formula & space group & system & functional & remark & result \\
\hline
tetragonal ZrO2 (P42/nmc) & - & epitaxially strained to the (101) plane of the polar phase at -2% biaxial strain, in its own lowest-energy orientation & r²SCAN+rVV10 & not checked against measurements & orientationally averaged ε_∞ 5.10 \\
ordered In0.125Al0.875N & Cm & Al-site Cr (Cr(Al)), ordered alloy, Wyckoff position 4b, coordinated by 4 N at an average distance of 1.89 Å & r²SCAN with HSE06 band edges & such peaks were too low in GaN; this method missed its lab check on levels & emission peak energy for radiative hole capture in charge state 0 1.94 eV \\